r²SCAN run on Ba2AgSb in Fm-3m finished: direction-averaged hole mass mh (harmonic mean) = 0.219 m₀
PW91 run on BaCaHf2O6 in P4/mmm (remark: doubtful) finished: direction-averaged hole mass mh (harmonic mean) = 1.262 m₀
GGA-PBEsol run on tetragonal lead(II) zirconate in No. 87, in the unit cell of PbTiO3 finished: direction-averaged hole mass mh (harmonic mean) = 1.240 m₀
GGA-PBEsol run on monoclinic ZrWO5 in No. 6 finished: direction-averaged hole mass mh (harmonic mean) = 1.969 m₀
GGA-PBEsol run on HfTiO4 in R-3m, at 10 GPa finished: direction-averaged hole mass mh (harmonic mean) = 0.629 m₀
rev-vdW-DF2 run on monoclinic ordered GeS0.25Se0.75 in No. 6, +1% (001) biaxial strain (remark: doubtful) finished: direction-averaged hole mass mh (harmonic mean) = 0.485 m₀
WC run on tetragonal NaLaHf2O6 in No. 121 finished: direction-averaged hole mass mh (harmonic mean) = 1.143 m₀
GGA-PBEsol run on normal spinel magnesium gallium oxide (remark: doubtful) finished: direction-averaged hole mass mh (harmonic mean) = 1.423 m₀
GGA-PBE run on rhombohedral lithium bismuthate in No. 167 (remark: doubtful) finished: direction-averaged hole mass mh (harmonic mean) = 2.927 m₀
LDA run on rhombohedral ordered MgS0.6Se0.4 in No. 160 finished: direction-averaged hole mass mh (harmonic mean) = 0.667 m₀
GGA-PBE run on monoclinic TaNb2VO10 in No. 6, at a pressure of 4.5 GPa finished: direction-averaged hole mass mh (harmonic mean) = 2.335 m₀
GGA-PBE run on rhombohedral Li3AuO2 in No. 167 finished: direction-averaged hole mass mh (harmonic mean) = 1.868 m₀
r²SCAN run on orthorhombic Zr3Sn3N8 in No. 44 finished: direction-averaged hole mass mh (harmonic mean) = 0.744 m₀
PBE+D3(BJ) run on monoclinic CdHg2Te3 in No. 5 finished: direction-averaged hole mass mh (harmonic mean) = 0.524 m₀
PBE+D3(BJ) run on monoclinic In3TeSeS in No. 8 finished: direction-averaged hole mass mh (harmonic mean) = 0.220 m₀
WC run on cotunnite-type calcium dihydride in No. 62, -0.8% (010) biaxial strain (remark: doubtful) finished: direction-averaged hole mass mh (harmonic mean) = 1.882 m₀
GGA-PBEsol run on Sr2ZrSnO6 in I4/m, +1.5% biaxial strain in the (100) plane (remark: doubtful) finished: direction-averaged hole mass mh (harmonic mean) = 2.268 m₀
r²SCAN run on tetragonal lead scandium tantalum oxide in No. 123, at a pressure of 4 GPa (remark: doubtful) finished: direction-averaged hole mass mh (harmonic mean) = 0.504 m₀
GGA-PBE run on rhombohedral ordered Ge0.2Si0.8 in No. 160, ε_[11-20] = -1.5%, uniaxial finished: direction-averaged hole mass mh (harmonic mean) = 0.190 m₀
MS2 run on monoclinic Cs2AlGaS4 in No. 5, -1.2% (001) biaxial strain finished: direction-averaged hole mass mh (harmonic mean) = 2.125 m₀, strain energy Es = 1.430 meV atom⁻¹, average in-plane normal stress (+ tensile, − compressive) = -0.376 GPa
GGA-PBEsol run on monoclinic InAl3PAs3 in No. 6, ε_[001] = -1.6%, uniaxial finished: direction-averaged hole mass mh (harmonic mean) = 0.237 m₀, strain energy Es = 1.931 meV atom⁻¹, uniaxial stress σ (positive in tension) = -1.579 GPa
GGA-PBEsol run on WS3 in P4/ncc finished: direction-averaged hole mass mh (harmonic mean) = 1.634 m₀
GGA-PBEsol run on orthorhombic Mg4SSe2Te in No. 25 (remark: doubtful) finished: direction-averaged hole mass mh (harmonic mean) = 0.672 m₀
GFN1-xTB (tight binding) run on tungsten sulfide selenide, nanosheet finished: direction-averaged hole mass mh (harmonic mean) = 0.770 m₀
GGA-PBEsol run on rhombohedral ordered Sn0.5Si0.5C in No. 160 finished: direction-averaged hole mass mh (harmonic mean) = 0.405 m₀, GH = 117.1 GPa, Young's modulus (Voigt–Reuss–Hill average) = 285.4 GPa, single-crystal elastic constant C11 = 342.4 GPa, single-crystal elastic constant C12 = 88.97 GPa
GGA-PBEsol run on Ba3Si6N4O9 in P3 (remark: doubtful) finished: direction-averaged hole mass mh (harmonic mean) = 4.980 m₀
GGA-PBEsol run on monoclinic SnGeSi6O16 in No. 5, +1% (010) biaxial strain finished: direction-averaged hole mass mh (harmonic mean) = 3.195 m₀, strain energy Es = 0.148 meV atom⁻¹, average in-plane normal stress (+ tensile, − compressive) = 0.384 GPa
PBE+D3(BJ) run on GaAlP2 in Pmc21, +2.4% uniaxial strain along [001] finished: direction-averaged hole mass mh (harmonic mean) = 0.339 m₀
LDA run on tetragonal Sc2Ga2YN5 in No. 119 (remark: doubtful) finished: direction-averaged hole mass mh (harmonic mean) = 1.131 m₀
r²SCAN run on trigonal La2YAl3O9 in No. 164, uniaxial strain ∥ [11-20]: +1.6%, transverse dimensions constant finished: direction-averaged hole mass mh (harmonic mean) = 0.881 m₀, strain energy Es = 3.458 meV atom⁻¹, uniaxial stress σ (positive in tension) = 6.419 GPa
GGA-PBE run on orthorhombic Ba2TiPbO6 in No. 38 (remark: doubtful) finished: direction-averaged hole mass mh (harmonic mean) = 1.248 m₀
r²SCAN run on orthorhombic Ba2YInSe5 in No. 36, (001) biaxial strain, ε∥ = +4.5%, ε⊥ = 0 finished: direction-averaged hole mass mh (harmonic mean) = 0.617 m₀, average in-plane normal stress (+ tensile, − compressive) = 3.224 GPa